AsO8SbSrZr (Cm, monoclinic) / r2SCAN+rVV10 (remark: doubtful: the cell and its end members may not have kept one structure) / energy of mixing from SrZrAs2O8 and SrZrSb2O8 in the C2/m structure: 62.28 meV/atom